Simulation summary

ordered K0.5Li0.5BeSb [P-3m1] was studied in PBEsol+SOC, where its calculated energy gap equals 0.80 eV.
Sc3As2S [P-3m1] ((0001) plane strained biaxially by +3.6%, remaining dimensions unchanged) was studied in DFT-LDA (remark: without LO-TO splitting), where its maximum zone-center phonon frequency (no LO-TO splitting) equals 276 cm^-1.
Within PBEsol+D3(BJ), Be2SnPbSb4 [I-4] (remark: doubtful: it includes the strain energy of another functional's geometry) is found to have an alloy formation enthalpy from the I-42d parent compounds BeSnSb2 and BePbSb2 of 0.581 meV per atom.
Within MACE-MPA-0 (machine-learned potential), Ba2Zn2SnAs [P-6m2] (remark: without LO-TO splitting) is found to have a maximum zone-center phonon frequency (no LO-TO splitting) of 183 cm^-1.
CrRh [Pmma] was studied in SevenNet-l3i5 (machine-learned potential), where its frequency of the lowest Γ-point optical mode (negative values denote imaginary frequencies) equals 79.63 cm^-1.
SnSi5C4Ge2 [P3m1] was studied in HSEsol, where its density of states N(E) averaged over approximately EF ± 0.4 eV equals 0.111 states/eV per atom.
ZrAuAl [F-43m] was studied in WC, where its hole conductivity effective mass (directional harmonic mean) equals 0.247 m_e, its shear modulus (VRH average) equals 57.40 GPa, its VRH Young's modulus equals 149.9 GPa, its stiffness matrix element C11 equals 191.3 GPa and its stiffness matrix element C12 equals 96.88 GPa.
Within optB86b-vdW, Zr3CoNi2Al3 [P-62m] is found to have a density of states N(E) averaged over approximately EF ± 0.2 eV of 0.721 states/eV per atom.
Within DFT (PBEsol), ordered Hg0.75Mg0.25Se [R3m] is found to have a shear modulus (VRH average) of 14.14 GPa, a VRH Young's modulus of 38.76 GPa, a stiffness matrix element C11 of 75.52 GPa, a stiffness matrix element C12 of 41.77 GPa, a stiffness matrix element C13 of 35.15 GPa and a stiffness matrix element C33 of 75.36 GPa.
LiAuO2 [C2/m] was studied in HSE06 hybrid DFT, where its strong-absorption onset (α = 10 μm⁻¹) equals 3.694 eV, its optical reflectivity at a wavelength of 589 nm equals 15.14 %, its n at 589 nm equals 2.274, its optical extinction coefficient at a wavelength of 589 nm equals 0.000, its n at 193 nm equals 1.739 and its optical extinction coefficient at a wavelength of 193 nm equals 0.979.
Within r2SCAN meta-GGA, Cu2InBS4 [I-4] is found to have a heat of formation of -0.54 eV/atom.
layered LiCoO2 [R-3m] (+1.2% uniaxial strain along [1-100]) was studied in PET-MAD-S 1.6+D3(BJ) (machine-learned potential), where its elastic strain energy equals 1.091 meV per atom and its uniaxial stress (tension positive) equals 3.765 GPa.